formula; theory; remark; result
GdVO4(100) (I41/amd)/YPO4(100) (I41/amd) heterointerface; r²SCAN+rVV10 with HSE06 band edges; 4f levels left out; "valence offset (film less substrate) -0.0786 eV; conduction offset (film less substrate) -3.49 eV"
PtO2(110) (Pnnm)/CdTe(110) (F-43m) heterointerface; r²SCAN+rVV10 with HSE06 band edges; -; "valence offset (film less substrate) -0.815 eV; conduction offset (film less substrate) 0.00724 eV"
YB2(11-20) (P6/mmm)/ZnAl2O4(110) (Fd-3m) interface; r²SCAN+rVV10; this method failed a lab check: work of separation; work of separation 2.89 J/m²
single-layer ZrS2 contacted by Nb(100); r²SCAN+rVV10; the sheet didn't stay whole; "unrelaxed work of separation 3.08 J/m²; spacing 1.73 Å; work function of the contact 3.70 eV; change of vacuum level on adding the sheet 1.53 eV"
I41md NbP(101) on P21/c Pb2O3(10-1); r²SCAN+rVV10; -; "shortest distance across 1.58 Å; interface dipole -0.221 eV"
vertical YOI/PdS2 heterostructure of monolayers; HSE06 with r²SCAN's spin-orbit shift; -; "calculated lower sheet's gap 2.21 eV; calculated upper sheet's gap 4.44 eV"
ThTe(110) (Pm-3m)/CaSO4(001) (Cmcm) interface; r²SCAN+rVV10; this method failed a lab check: work of separation; work of separation 0.470 J/m²
Rh(001) on ZrSiO4(101) (zircon structure); r²SCAN+rVV10 with HSE06 band edges; -; electron barrier 3.18 eV